zircon VLuO4 (100) was studied in r2SCAN+rVV10, where its surface energy equals 0.8 J/m2.
Within DFT (r2SCAN), the (101) surface of YCuOTe [P4/nmm] is found to have a surface energy of 0.7 J/m2.